DFT results

| Compound | Symmetry | Functional | Remark | Result |
|---|---|---|---|---|
| CoPtGe2Si2 | R-3m | MS-PBEl | - | average volume per atom 15.2 Å³/atom |
| ZrWFe2 | P4/mmm | PET-OMat-S (machine-learned potential) | without LO-TO splitting | ω_max(Γ) 200 1/cm |